Calculated properties

crystal & symmetry & case & theory & remark & result \\
\hline
boron phosphide & F-43m & perfect 60° dislocation, Burgers vector 1/2⟨110⟩, line along ⟨110⟩, glide plane (111), core structure: glide set, with a 5/7 ring and a single period, dipole array with cores 16 Å apart & r2SCAN & not checked against measurements; the cell has little or no gap, so it may not be converged & E_core (r_c = b, mean of B and P cores) 0.696 eV/Å; E/L (core + elastic), B/P core average 2.073 eV/Å \\
ZnO & P63mc & basal 90° Shockley partial, Burgers vector 1/3⟨1-100⟩, line along ⟨11-20⟩, glide plane (0001), lowest core structure found, dipole array with cores 15 Å apart & r2SCAN & not checked against measurements; the cell has little or no gap, so it may not be converged; a split core, whose energy depends on the cell & E_core (r_c = b, mean of O and Zn cores) 0.460 eV/Å; average line energy of the O- and Zn-terminated dislocation cores, sum of core, elastic strain and fault terms 0.737 eV/Å \\
indium arsenide & F-43m & Frank partial of vacancy type, 1/3⟨111⟩ partial dislocation, line along ⟨110⟩, fault in the (111) plane, core configuration of lowest energy found, periodic dipoles with 16 Å between cores & r2SCAN & not checked against measurements; the cell has little or no gap, so it may not be converged; a split core, whose energy depends on the cell & E_core (r_c = b, mean of As and In cores) 0.578 eV/Å; average line energy of the As- and In-terminated dislocation cores, sum of core, elastic strain and fault terms 0.699 eV/Å \\